Simulation summary

Crystal	Space group	Case	Functional	Result
magnesium silver gallium selenide (Mg$_2$AgGaSe$_4$)	I$\bar{4}$2m, #121	-	r²SCAN	electron effective mass m* 0.17 m₀
RuPt3	P4/mmm	(110) surface, 3.9 Å film	PBEsol	calculated band-gap energy 0.0 eV
thortveitite-type indium disilicate	-	Ta$_{In}$, 1 in every 6 substituted	HSE06	calculated largest energy gap near the Fermi level 3.288 eV; calculated energy gap between occupied and unoccupied states 1.559 eV
Cu-In-Sn compound CuInSn	F$\bar{4}$3m, #216	-	PET-OMAD-S (machine-learned potential)	bulk elastic modulus 65 GPa